Simulation summary

Calculations on a surface Co atom (bonded to 9 Co, and to Al of the adsorbate; level with the adsorbate-free surface's top heavy atom; one of 3 alike) beside the adsorbed product of the step AlMe* → Al* + Me* (earlier: AlMe3 monomer dissociates at its bond to Me, then the fragment gives Me to the face) on clean Co(0001) surface (at a coverage of 1.19/nm²) with RPBE ΔSCF on r2SCAN+rVV10 geometries (remark: its lab check passed, but had no case like this; its calibration, in a metal, may not carry over; the product may have lower forms; about the mean of a spin-split line) yield a Co 2p3/2 binding energy (referenced to the Fermi level, calibrated to one measured line) of 778.21 eV.